Calculated properties

## monoclinic dysprosium tungstate (space group C2/c)
r2SCAN meta-GGA results
remark: 4f levels left out
gap slope with pressure: 11.5 meV/GPa
computed gap slope with log volume: -0.94 eV
computed least direct gap slope with log volume: -0.89 eV
hydrostatic bulk modulus: 81.8 GPa

## monoclinic La<sub>6</sub>N<sub>5</sub>F (space group C2/m)
r2SCAN meta-GGA results
energy of formation: -1.83 eV/atom

## K3Ac2PuO6 (space group C2/m)
r2SCAN meta-GGA results
sizes of spin moments (with spin-orbit coupling, Pu): 4.25 μB

## TaOBrCl2 (space group C2/m)
r2SCAN+rVV10 results
mean electron mass: 2.00 m_e